r2SCAN meta-GGA run on rhombohedral TaW4 [R-3m] finished: modulus of elasticity in shear = 137 GPa, tensile modulus = 356 GPa [observed: Ta0.2W0.8 (alloy, Im-3m): Young's modulus = 321 GPa (polycrystal, powder metallurgy, read from smoothed curve)]
r2SCAN meta-GGA run on orthorhombic LiCoN [Pnma] finished: modulus of elasticity in shear = 45 GPa, tensile modulus = 110 GPa
r2SCAN meta-GGA run on LaGe [Cmcm] finished: modulus of elasticity in shear = 41 GPa, tensile modulus = 102 GPa
r2SCAN meta-GGA run on orthorhombic Lu2ZrN2 [Immm] finished: modulus of elasticity in shear = 91 GPa, tensile modulus = 226 GPa
r2SCAN meta-GGA run on monoclinic Mg5ZnO6 [C2/m] finished: modulus of elasticity in shear = 122 GPa, tensile modulus = 295 GPa
r²SCAN+rVV10 run on monoclinic Nb2PtTe6 [C2/m] finished: modulus of elasticity in shear = 17 GPa, tensile modulus = 43 GPa
r2SCAN meta-GGA run on SrNiAl4 [Pmma] finished: modulus of elasticity in shear = 50 GPa, tensile modulus = 116 GPa
r2SCAN meta-GGA run on Fe6Ga2C [P4/mmm] finished: modulus of elasticity in shear = 64 GPa, tensile modulus = 170 GPa
r²SCAN+rVV10 run on SnAsTe3 [R3m] finished: modulus of elasticity in shear = 13 GPa, tensile modulus = 36 GPa
r2SCAN meta-GGA run on monoclinic YScSiO5 [C2/c] finished: modulus of elasticity in shear = 71 GPa, tensile modulus = 179 GPa
r2SCAN meta-GGA run on cubic CdS [F-43m] finished: modulus of elasticity in shear = 17 GPa, tensile modulus = 47 GPa [observed: CdS (P63mc): Young's modulus = 45 GPa; CdS (hexagonal, P63mc): shear modulus = 15 GPa (293 K, polycrystal average from single-crystal data)]
r2SCAN meta-GGA run on L12 NbRu3 finished: modulus of elasticity in shear = 134 GPa, tensile modulus = 349 GPa
r2SCAN meta-GGA run on V3AlC2 [P63/mmc] finished: modulus of elasticity in shear = 163 GPa, tensile modulus = 389 GPa
r2SCAN meta-GGA run on monoclinic Zr3Ta2C5 [C2/m] finished: modulus of elasticity in shear = 204 GPa, tensile modulus = 490 GPa
r²SCAN+U run on cubic CeMn3Cr4O12 [Im-3] finished: modulus of elasticity in shear = 115 GPa, tensile modulus = 293 GPa
r2SCAN meta-GGA run on trigonal CaZnSeS [P3m1] finished: modulus of elasticity in shear = 6 GPa, tensile modulus = 17 GPa
r2SCAN meta-GGA run on SrPtZn4 [P-6m2] finished: modulus of elasticity in shear = 28 GPa, tensile modulus = 75 GPa
r2SCAN meta-GGA run on cubic ordered ZnTe0.75S0.25 [P-43m] finished: modulus of elasticity in shear = 27 GPa, tensile modulus = 70 GPa
r²SCAN+rVV10 run on MgIn2Te4 [I-4] finished: modulus of elasticity in shear = 14 GPa, tensile modulus = 37 GPa
r²SCAN+rVV10 run on Ca4GaSn3 [Pmm2] finished: modulus of elasticity in shear = 30 GPa, tensile modulus = 73 GPa
r²SCAN+rVV10 run on parkerite-type Pd3Bi2Se2, spin-restricted finished: modulus of elasticity in shear = 14.1 GPa, tensile modulus = 39.5 GPa
r2SCAN meta-GGA run on tetragonal Mn3Ni7Ge2 [I4/mmm] finished: modulus of elasticity in shear = 75 GPa, tensile modulus = 198 GPa
r2SCAN meta-GGA run on tetragonal CuCd3 [P4_2/mnm] finished: modulus of elasticity in shear = 29 GPa, tensile modulus = 76 GPa
DFT (PBEsol) run on Cr3AlC2 MAX phase finished: modulus of elasticity in shear = 126 GPa, tensile modulus = 316 GPa